Computed values

Calculations on monoclinic K₂Rh₂USe₆ in C2/m with r²SCAN+rVV10 yield a Vzz(K) of -2.85 ×10²¹ V/m², a quadrupole asymmetry parameter for potassium of 0.23, a magnitude of the K quadrupole coupling constant of 4.15 MHz, a max. NQR freq. (K) of 2.10 MHz, a Vzz(Rh) of 0.86 ×10²¹ V/m² and a quadrupole asymmetry parameter for rhodium of 0.72.